First-principles data

MS2 gives NbCrN₂ (#156) an electronic DOS in a window of about ±0.2 eV centered on the Fermi energy of 0.510 states/eV per atom, a mean magnitude of the group velocity on the Fermi surface of 3.542 10⁵ m/s, a spin polarization ratio near the Fermi energy of 6.87 % and a largest single-site spin moment (m_max) of 1.913 μB.

vdW-DF-C09 predicts that CdSnSb2 (P3m1) has an electronic DOS in a window of about ±0.2 eV centered on the Fermi energy of 0.248 states/eV per atom.

GGA-PBE predicts that TiNiCu (#107) (under uniaxial strain of -1% in the [110] direction) has an electronic DOS in a window of about ±0.2 eV centered on the Fermi energy of 0.460 states/eV per atom and a mean magnitude of the group velocity on the Fermi surface of 3.618 10⁵ m/s.

GGA-PBEsol gives TaSi₃C₃Sn (#156) an electronic DOS in a window of about ±0.2 eV centered on the Fermi energy of 0.501 states/eV per atom.

LDA predicts that Zr₃C (#182) has an electronic DOS in a window of about ±0.2 eV centered on the Fermi energy of 0.965 states/eV per atom.

GGA-PBEsol predicts that WMoN2 (Pmm2) (-1.2% uniaxial strain along [001]) has an electronic DOS in a window of about ±0.2 eV centered on the Fermi energy of 0.505 states/eV per atom, a mean magnitude of the group velocity on the Fermi surface of 5.639 10⁵ m/s, an energy relative to the unstrained structure of 2.547 meV/atom and a longitudinal stress in uniaxial tension (+) or compression (−) of -6.590 GPa.

r²SCAN predicts that Ti₃Sn (#225) has an electronic DOS in a window of about ±0.2 eV centered on the Fermi energy of 0.534 states/eV per atom, a mean magnitude of the group velocity on the Fermi surface of 2.573 10⁵ m/s, a spin polarization ratio near the Fermi energy of -27.38 % and a largest single-site spin moment (m_max) of 1.300 μB.

WC gives AuSn₂ (#225) an electronic DOS in a window of about ±0.2 eV centered on the Fermi energy of 0.541 states/eV per atom and a mean magnitude of the group velocity on the Fermi surface of 9.543 10⁵ m/s.

WC predicts that TiTaC₂ (#123) (under uniaxial strain of -1% in the [100] direction) has an electronic DOS in a window of about ±0.2 eV centered on the Fermi energy of 0.294 states/eV per atom and a mean magnitude of the group velocity on the Fermi surface of 6.869 10⁵ m/s.

LDA predicts that CuZr (#8) (+1% equibiaxial strain in (001)) has an electronic DOS in a window of about ±0.2 eV centered on the Fermi energy of 1.021 states/eV per atom.

PW91 gives γ-Nb4N3 (I4/mmm) an electronic DOS in a window of about ±0.2 eV centered on the Fermi energy of 0.401 states/eV per atom.

LDA predicts that a two-dimensional crystal of Nb₂CS₂ (+1% uniaxial strain along the shortest lattice vector) has an electronic DOS in a window of about ±0.2 eV centered on the Fermi energy of 0.275 states/eV per atom, an energy relative to the unstrained structure of 1.091 meV/atom and a 2D uniaxial stress σ (positive in tension) of 2.134 N/m.